When an ordered monolayer of the sulfonic acid C12H26O3S (R-SO3H → RSO3* + ½ H2, R = dodecyl) on pristine (100) facet of Cu is calculated with rev-vdW-DF2 (remark: this kind of calculation missed its lab check), the packing density with the lowest energy per molecule (out of 3.94, 4.51 and 5.26) is 4.51 molecules/nm².